Calculated properties

Calculations on a free-standing 3.07 nm thick (100) film of CoSi (space group #198) (56 atomic layers thick, Co/Si termination on both sides, each cut 1.32 Å above the adjacent Co/Si layer, at 300 K, current ∥ the less conductive in-plane <100> axis, atomic-sphere projection) with DFT (r2SCAN) (remark: magnetic here, unlike the bulk, perhaps spuriously; functionals differ widely on its moments) yield a share of the ballistic conductance (layer 7 from the top, Co) of 2.1 %, a share of the ballistic conductance (layer 8 from the top, Si) of 0.1 %, a share of the ballistic conductance (layer 9 from the top, Si) of 0.1 %, a share of the ballistic conductance (layer 10 from the top, Co) of 2.7 %, a share of the ballistic conductance (layer 11 from the top, Co) of 2.4 % and a share of the ballistic conductance (layer 12 from the top, Si) of 0.1 %.